{"formula": "TiAl2", "sg": "I41/amd", "xc": "revPBE", "density of states within about 0.4 eV of the Fermi level [states/eV per atom]": 0.435}